DFT results

[rev-vdW-DF2] PdAlF6 in C2/m (remark: doubtful: the average over energy may be far from the value at the Fermi level itself, and can even change the other way): density of states within about 0.2 eV of the Fermi energy = 0.716 states/eV per atom
[SCAN+rVV10] MgCu2O3 in Cmmm: density of states within about 0.2 eV of the Fermi energy = 0.362 states/eV per atom
[DFT-PBEsol] Sm2CN2O2 in P-3m1: density of states within about 0.2 eV of the Fermi energy = 1.844 states/eV per atom, spin polarization near the Fermi level = 100 %, maximum atom-resolved spin moment = 5.016 μ_B
[DFT-PBEsol] ScTa3 in Fm-3m: density of states within about 0.2 eV of the Fermi energy = 1.575 states/eV per atom, average v_F = 4.018 10⁵ m/s
[MS-B86bl] Sc3AsSeS in Imm2, -1% (001) biaxial strain: density of states within about 0.2 eV of the Fermi energy = 0.441 states/eV per atom, energy relative to the unstrained structure = 2.665 meV/atom, direction-averaged in-plane stress σ_ip (positive for tension) = -1.794 GPa
[r²SCAN+rVV10] CrW3C2N2 in P3m1: density of states within about 0.2 eV of the Fermi energy = 0.324 states/eV per atom
[DFT-PBEsol] fluorite-type PtSn2 in Fm-3m, +1.5% biaxial strain in the (111) plane, other dimensions held: density of states within about 0.2 eV of the Fermi energy = 0.363 states/eV per atom, average v_F = 8.726 10⁵ m/s, energy relative to the unstrained structure = 7.147 meV/atom, direction-averaged in-plane stress σ_ip (positive for tension) = 3.342 GPa
[SG4] Ti3Al7 in C2/m: density of states within about 0.2 eV of the Fermi energy = 0.480 states/eV per atom
[r²SCAN+SOC] BaMgZn2 in R3m, +2% uniaxial strain along [0001]: density of states within about 0.2 eV of the Fermi energy = 0.704 states/eV per atom, average v_F = 4.208 10⁵ m/s, energy relative to the unstrained structure = 1.656 meV/atom, uniaxial stress σ (positive in tension) = 0.897 GPa
[r²SCAN+SOC] Zr2CoNi3Ge3 in Amm2, +1% (001) biaxial strain: density of states within about 0.2 eV of the Fermi energy = 0.650 states/eV per atom, energy relative to the unstrained structure = 2.924 meV/atom, direction-averaged in-plane stress σ_ip (positive for tension) = 3.304 GPa
[BEEF-vdW] Zr4TaN4 in I4/m, under biaxial strain of +3% in the (001) plane, other dimensions fixed: density of states within about 0.2 eV of the Fermi energy = 0.379 states/eV per atom, energy relative to the unstrained structure = 39.16 meV/atom, direction-averaged in-plane stress σ_ip (positive for tension) = 14.88 GPa
[DFT-r2SCAN] LuAgSi in P-62m, applied [1-100]–[11-20] shear of +2.25%: density of states within about 0.2 eV of the Fermi energy = 0.128 states/eV per atom, energy relative to the unstrained structure = 1.858 meV/atom, τ_shear = 1.408 GPa
[DFT-r2SCAN] hexagonal ZrO, 20 GPa: density of states within about 0.2 eV of the Fermi energy = 0.023 states/eV per atom
[HSE12s] TiO in P-62m: density of states within about 0.2 eV of the Fermi energy = 0.064 states/eV per atom
[DFT-HSE06] YPd5Se in P4/mmm, +3% [001] uniaxial strain: density of states within about 0.2 eV of the Fermi energy = 0.355 states/eV per atom
[DFT-r2SCAN] MoW2Ge in Ama2: density of states within about 0.2 eV of the Fermi energy = 0.455 states/eV per atom
[EV93] Pb2Cd3SeTe4 in Immm: density of states within about 0.2 eV of the Fermi energy = 0.181 states/eV per atom
[PBEsol+SOC] tetrataenite (NiFe), applied [001]–[100] shear of +3.38%: density of states within about 0.2 eV of the Fermi energy = 0.638 states/eV per atom, maximum atom-resolved spin moment = 2.528 μ_B, largest magnitude of the atomic orbital moment μ_L = 0.046 μ_B; vs expt.: unstrained Fe0.5Ni0.5 (alloy, Fm-3m): ordered moment = 2.6 μB (for Fe, neutron diffraction and magnetometry)
[DFT-r2SCAN] Ge2SnTe4 in C2/m, -0.8% (001) biaxial strain: density of states within about 0.2 eV of the Fermi energy = 0.375 states/eV per atom, energy relative to the unstrained structure = 0.889 meV/atom, direction-averaged in-plane stress σ_ip (positive for tension) = -0.531 GPa
[rev-vdW-DF2] RuS2 in P6_3/mmc: density of states within about 0.2 eV of the Fermi energy = 0.947 states/eV per atom, Hill-averaged shear modulus G_H = 22.34 GPa, Young's modulus (Voigt–Reuss–Hill average) = 59.12 GPa, ΔE relative to the pyrite structure = 467.5 meV/atom, Poisson's ratio (Hill) = 0.323
[rVV10] Cu2RhI6 in R-3: density of states within about 0.2 eV of the Fermi energy = 1.099 states/eV per atom, Hill-averaged shear modulus G_H = 4.43 GPa, Young's modulus (Voigt–Reuss–Hill average) = 12.58 GPa, C11 = 48.33 GPa, C12 = 35.64 GPa, C13 = 16.41 GPa
[DFT (LDA)] CdSnBi2 in Fm-3m, 3 GPa: density of states within about 0.2 eV of the Fermi energy = 0.562 states/eV per atom, average v_F = 8.948 10⁵ m/s
[DFT-PBEsol] YbCo2Ga2 in I4/mmm, -1% (001) biaxial strain (remark: doubtful: the average over energy may be far from the value at the Fermi level itself, and can even change the other way): density of states within about 0.2 eV of the Fermi energy = 2.088 states/eV per atom
[DFT-PBEsol] Ag3InSnBi in R3, +3% shear strain between [0001] and [1-100]: density of states within about 0.2 eV of the Fermi energy = 0.361 states/eV per atom
[DFT-PBEsol] CuSiP2 in I-42d, -2.4% [100] uniaxial strain: density of states within about 0.2 eV of the Fermi energy = 0.508 states/eV per atom, energy relative to the unstrained structure = -0.360 meV/atom, uniaxial stress σ (positive in tension) = 0.069 GPa
[WC] TiNb4 in I4/m, 6 GPa: density of states within about 0.2 eV of the Fermi energy = 1.554 states/eV per atom
[DFT-r2SCAN] Ca2Pd3AgSn4 in P-4m2 (remark: doubtful: the k-mesh, or the interpolation on it, may be too coarse): density of states within about 0.2 eV of the Fermi energy = 0.420 states/eV per atom
[WC] BaSr3Pd in I4mm: density of states within about 0.2 eV of the Fermi energy = 0.623 states/eV per atom
[DFT-r2SCAN] V4W3 in I4/mmm: density of states within about 0.2 eV of the Fermi energy = 1.021 states/eV per atom
[DFT (LDA)] CaZnGe in P63/mmc: density of states within about 0.2 eV of the Fermi energy = 0.209 states/eV per atom
[BLYP] Sr4Au3Sb in I4/mmm, +1% (001) biaxial strain: density of states within about 0.2 eV of the Fermi energy = 0.583 states/eV per atom
[r²SCAN+D3(BJ)] VPtSSe3 in P3m1, on the lattice of TaPtSSe3: density of states within about 0.2 eV of the Fermi energy = 0.439 states/eV per atom, spin polarization near the Fermi level = 62.59 %, maximum atom-resolved spin moment = 1.411 μ_B